HSE06 run on Li-Zr-Pd-Ga compound LiZrPdGa (space group F-43m) finished: volume = 16 Å3/atom
HSE06 run on magnesium beryllium oxide (MgBe2O3) (space group Cc) finished: volume = 8 Å3/atom